Computed values

Task: estimate the r2SCAN result for the (101) surface of Mg5Y (P4/mmm) (16.7 Å film).
Answer: mean distance to the nearest neighbour 3.099 Å, distance between the film's outermost nuclei 15.57 Å and shortest distance between two atoms 3.003 Å

Task: estimate the r2SCAN result for the (11-20) surface of Mn2IrN (P-6m2) (9.2 Å film) (remark: doubtful: the cells may be in different spin or electronic states, so their differences needn't come from the stated change).
Answer: mean distance to the nearest neighbour 2.106 Å, distance between the film's outermost nuclei 8.178 Å and shortest distance between two atoms 1.934 Å

Q: What does PBEsol give for a (10-11) surface slab of Al<sub>2</sub>CoNi<sub>2</sub> (approximately 9 Å thick, indexed in the ordered unit cell, with In on the outermost Al sites)?
A: The mean distance to the nearest neighbour is 2.353 Å, the height between the outermost atoms is 8.613 Å and the distance from a replaced site to the nearest atom of the rest of the film is 2.672 Å.

Task: estimate the HSE06 result for the (100) surface of Mg2AgAlSe4 (I-42m) (14.9 Å film).
Answer: mean distance to the nearest neighbour 2.439 Å, distance between the film's outermost nuclei 15.22 Å and shortest distance between two atoms 2.309 Å

Task: estimate the HSE06 result for the (311) surface of CaF2 (Fm-3m) (11.4 Å film).
Answer: mean distance to the nearest neighbour 2.242 Å, distance between the film's outermost nuclei 10.58 Å and shortest distance between two atoms 2.106 Å

Q: What does r2SCAN give for the (001) CoNi<sub>6</sub>Pt<sub>5</sub> surface (Immm) (16.8 Å thick layer)?
A: The mean distance to the nearest neighbour is 2.538 Å, the distance between the film's outermost nuclei is 15.07 Å and the shortest distance between two atoms is 2.435 Å.

Task: estimate the PBEsol result for a (010) surface slab of AcLaS<sub>4</sub> (approximately 8 Å thick, indexed in the ordered unit cell, with Y on the outermost Ac sites).
Answer: mean distance to the nearest neighbour 2.517 Å, height between the outermost atoms 5.155 Å and distance from a replaced site to the nearest atom of the rest of the film 2.605 Å

Q: What does r2SCAN give for the (001) rutile-type F<sub>2</sub>Pd surface (P4<sub>2</sub>/mnm) (3.5 Å thick layer)?
A: The mean distance to the nearest neighbour is 1.926 Å, the distance between the film's outermost nuclei is 1.674 Å and the shortest distance between two atoms is 1.926 Å.

Q: What does r2SCAN give for the (110) NbTa<sub>4</sub>W surface (P4/mmm) (9.2 Å thick layer)?
A: The mean distance to the nearest neighbour is 2.725 Å, the distance between the film's outermost nuclei is 6.866 Å and the shortest distance between two atoms is 2.678 Å.

Task: estimate the r2SCAN result for the (001) Ni<sub>4</sub>Pt<sub>5</sub> surface (C2/m) (7.6 Å thick layer).
Answer: mean distance to the nearest neighbour 2.494 Å, distance between the film's outermost nuclei 6.291 Å and shortest distance between two atoms 2.424 Å

Q: What does HSE06 give for the (100) ordered Cd<sub>0.8</sub>Zn<sub>0.2</sub>Te surface (I-4) (10.1 Å thick layer)?
A: The mean distance to the nearest neighbour is 2.691 Å, the distance between the film's outermost nuclei is 9.628 Å and the shortest distance between two atoms is 2.563 Å.

Q: What does HSE06 give for the (11-20) ordered Mg<sub>0.2</sub>Cd<sub>0.4</sub>Hg<sub>0.4</sub>Te surface (R3m) (6.9 Å thick layer)?
A: The mean distance to the nearest neighbour is 2.777 Å, the distance between the film's outermost nuclei is 5.029 Å and the shortest distance between two atoms is 2.738 Å.

Q: What does r2SCAN+D3(BJ) give for a two-dimensional structure of epsilon-InSe (layer count 2)?
A: The mean distance to the nearest neighbour is 2.645 Å, the height between the outermost atoms is 13.79 Å and the mean spacing of the layers is 8.461 Å.

Task: estimate the PBEsol result for the (010) InSn<sub>4</sub>Sr surface (Immm) (7.0 Å thick layer).
Answer: mean distance to the nearest neighbour 3.036 Å, distance between the film's outermost nuclei 6.372 Å and shortest distance between two atoms 2.944 Å

Q: What does r2SCAN+rVV10 give for a two-dimensional structure of Cr<sub>3</sub>Te<sub>8</sub>Ti (R-3m) (layer count 2)?
A: The mean distance to the nearest neighbour is 2.718 Å, the height between the outermost atoms is 10.39 Å and the mean spacing of the layers is 6.965 Å.

Task: estimate the HSE06 result for the (010) AlGaInP<sub>3</sub> surface (Cc) (17.8 Å thick layer).
Answer: mean distance to the nearest neighbour 2.383 Å, distance between the film's outermost nuclei 16.25 Å and shortest distance between two atoms 2.309 Å